Calculated properties

Formula, Symmetry, System, Functional, Remark, Result
CsCl-type LaZn, No. 221, "(110) surface, slab thickness = 8.0 Å", DFT-r2SCAN, doubtful: it includes the strain energy of another functional's geometry, specific surface energy 0.83 J m⁻²
AlBiInSb, No. 160, -, PET-OMat-S (machine-learned potential), -, enthalpy of formation -0.02 eV/atom
corundum-type Ti2O3, R-3c, "(10-11) surface, 8.3 Å film", MACE-MPA-0 (machine-learned potential), -, specific surface energy 1.23 J m⁻²
Ag3Pt, No. 221, "neutral silver vacancy, supercell size: 32 atoms, chemical potential limit: Ag-rich", MACE-MPA-0 (machine-learned potential), -, defect formation energy 1.07 eV